ferroelectric orthorhombic hafnium(IV) oxide, Hf-site Ru (RuHf) by HSE06 -> PL FWHM (300 K, electron capture, initial charge 0) 0.67 eV
zinc-blende BP in F-43m, Na on B's site by DD-RSH-CAM (remark: not converged with the cell's size) -> PL FWHM (300 K, electron capture, initial charge +1) 0.21 eV
wurtzite cadmium(II) selenide, Cd-site As (AsCd) by DD-RSH-CAM (remark: a charge may not be stable) -> PL FWHM (300 K, electron capture, initial charge +2) 0.35 eV
4H-SiC in P63mc, Au on Si's site, on the 2b site with 4 C neighbours at a mean 1.89 Å by DD-RSH-CAM -> emission FWHM at 300 K for hole capture in charge state -1 0.36 eV
zinc-blende gallium monophosphide in F$\bar{4}$3m, W interstitial (W$_{i}$) by DD-RSH-CAM (remark: a lower state may be missing; this method missed its lab check on levels) -> PL FWHM (300 K, electron capture, initial charge +1) 0.23 eV
diamond cubic elemental silicon, F substitutional (FSi) by HSE06 -> PL FWHM (300 K, electron capture, initial charge +1) 0.21 eV
monoclinic zirconium(IV) oxide in P2$_{1}$/c, Zr-site Rh (RhZr) by DD-RSH-CAM -> PL FWHM (300 K, electron capture, initial charge 0) 0.64 eV
macedonite (lead(II) titanate), Ti-site In (InTi) by DD-RSH-CAM (remark: this method missed its lab check on levels) -> PL FWHM (300 K, electron capture, initial charge 0) 0.57 eV
sinoite (disilicon dinitride oxide), Si-site Sc (ScSi) by DD-RSH-CAM (remark: a lower state may be missing; this method missed its lab check on levels) -> PL FWHM (300 K, electron capture, initial charge 0) 0.83 eV
trigonal yttrium oxide fluoride, Cu interstitial (Cu$_{i}$) by DD-RSH-CAM (remark: a lower state may be missing; this method missed its lab check on levels) -> PL FWHM (300 K, electron capture, initial charge +2) 0.78 eV
hexagonal molybdenum(IV) telluride, Mo-site Al (AlMo) by HSE06 (remark: not checked against measurements) -> PL FWHM (300 K, electron capture, initial charge 0) 0.22 eV
ordered Hf$_{0.5}$Zr$_{0.5}$O$_{2}$ in P$\bar{1}$, O-site F (FO), at the 2i position of the ordered alloy, a site surrounded by 1 Hf, 2 Zr and 1 O atoms at 2.20 Å on average by HSE06 (remark: this method missed its lab check on levels) -> emission FWHM at 300 K for hole capture in charge state 0 0.59 eV
cubic aluminium arsenide, Al-site Ge (GeAl) by DD-RSH-CAM (remark: a lower state may be missing; this method missed its lab check on levels) -> emission FWHM at 300 K for hole capture in charge state 0 0.28 eV
zinc-blende ZnSe in F$\bar{4}$3m, Zn-site C (CZn) by HSE06 -> emission FWHM at 300 K for hole capture in charge state 0 0.48 eV
sapphire (aluminum(III) oxide), Al-site Gd (GdAl) by DD-RSH-CAM (remark: a charge may not be stable; the carriers may be the host's own) -> PL FWHM (300 K, electron capture, initial charge +1) 0.97 eV
ordered Ge$_{0.25}$Si$_{0.75}$ in P$\bar{4}$m2, Ge-site Rh (RhGe), atomically ordered alloy by HSE06 (remark: this method missed its lab check on levels) -> PL FWHM (300 K, electron capture, initial charge +1) 0.22 eV
rock-salt magnesium monoxide, Mg-site Pb (PbMg) by DD-RSH-CAM (remark: a charge may not be stable) -> emission FWHM at 300 K for hole capture in charge state +1 0.85 eV
cubic strontium titanium trioxide, Sr-site Mo (MoSr) by HSE06 (remark: a charge may not be stable) -> emission FWHM at 300 K for hole capture in charge state +3 0.66 eV
ordered Sc$_{0.125}$Al$_{0.875}$N in Cm, Al-site Ti (TiAl), ordered compound, not a random alloy, Wyckoff site 2a, 4 × N at d$_{avg}$ = 1.91 Å by DD-RSH-CAM (remark: this method missed its lab check on levels) -> emission FWHM at 300 K for hole capture in charge state 0 0.69 eV
ordered In$_{0.125}$Al$_{0.875}$N in Cm, Al-site Sb (SbAl), ordered compound, not a random alloy, Wyckoff site 2a, 4 × N at d$_{avg}$ = 1.91 Å by DD-RSH-CAM (remark: a charge may not be stable) -> emission FWHM at 300 K for hole capture in charge state +1 0.71 eV
ceria (ceric oxide), Cr interstitial (Cr$_{i}$) by DD-RSH-CAM (remark: a lower state may be missing; this method missed its lab check on levels) -> PL FWHM (300 K, electron capture, initial charge +4) 0.76 eV
α-aluminium trifluoride in R$\bar{3}$c, Al-site Cr (CrAl) by DD-RSH-CAM (remark: this method missed its lab check on levels) -> emission FWHM at 300 K for hole capture in charge state -1 1.02 eV
carbon (C) in Fd$\bar{3}$m, Cu substitutional (CuC) by HSE06 (remark: this method missed its lab check on levels) -> emission FWHM at 300 K for hole capture in charge state -1 0.32 eV
α-gallium mononitride, Ga-site Mg (MgGa) by DD-RSH-CAM (remark: this method missed its lab check on levels) -> PL FWHM (300 K, electron capture, initial charge 0) 0.48 eV
cassiterite (tin(IV) oxide), Sn-site C (CSn) by DD-RSH-CAM -> emission FWHM at 300 K for hole capture in charge state 0 0.73 eV
zircon (ZrSiO$_{4}$), Na interstitial (Na$_{i}$) by DD-RSH-CAM (remark: a lower state may be missing; the carriers may be the host's own; this method missed its lab check on levels) -> emission FWHM at 300 K for hole capture in charge state 0 0.71 eV
zinc-blende ZnTe, Zn-site Ti (TiZn) by HSE06 (remark: this method missed its lab check on levels) -> PL FWHM (300 K, electron capture, initial charge +1) 0.25 eV
wurtzite aluminium nitride, Al-site Ce (CeAl) by DD-RSH-CAM (remark: not checked against measurements) -> emission FWHM at 300 K for hole capture in charge state 0 0.67 eV
zircon-type hafnium(IV) silicate, Si-site La (LaSi) by DD-RSH-CAM (remark: a charge may not be stable; this method missed its lab check on levels) -> PL FWHM (300 K, electron capture, initial charge 0) 0.96 eV
ferroelectric LiTaO3 in R3c, B on Li's site by DD-RSH-CAM (remark: a charge may not be stable) -> emission FWHM at 300 K for hole capture in charge state +1 0.70 eV
gallium(III) antimonide-I, Ga-site W (WGa) by HSE06 (remark: an unsure finite-size correction) -> PL FWHM (300 K, electron capture, initial charge +1) 0.20 eV
β-Si3N4 in P63/m, Ga on Si's site by HSE06 (remark: not checked against measurements) -> PL FWHM (300 K, electron capture, initial charge 0) 0.67 eV